[r2SCAN meta-GGA] eta-carbide-type Mo3Co3N: avg. Bader charge (Mo) = 0.75 e, avg. Bader charge (Co) = -0.23 e, avg. Bader charge (N) = -1.56 e
[r2SCAN meta-GGA] WIrPt [Imm2]: reflectance (λ = 450 nm) = 61 %, reflectance (λ = 550 nm) = 59 %, reflectance (λ = 633 nm) = 58 %, reflectance (λ = 650 nm) = 58 %